Computed values

NbSn$_3$S$_2$Se$_6$ (P3m1, trigonal) (same cell size and shape as NbMo$_3$S$_2$Se$_6$) was studied in HSE06+D3(BJ), where its density of states within about 0.4 eV of the Fermi level equals 0.387 states/eV per atom.
Within BEEF-vdW, Ru$_3$InSiGe (I4/mmm, tetragonal) is found to have a density of states within about 0.4 eV of the Fermi level of 0.529 states/eV per atom.
FrPdH$_2$ (Cmcm, orthorhombic) was studied in PBEsol, where its density of states within about 0.4 eV of the Fermi level equals 0.134 states/eV per atom, its shear modulus (Hill average) equals 7.20 GPa, its Young's modulus (Hill average) equals 19.41 GPa, its Poisson's ratio (Hill average) equals 0.347, its longitudinal speed of sound in a polycrystal equals 2.230 km/s and its transverse speed of sound in a polycrystal equals 1.079 km/s.
SnGe$_7$C$_4$ (P3m1, trigonal) was studied in MS-B86bl, where its density of states within about 0.4 eV of the Fermi level equals 0.144 states/eV per atom.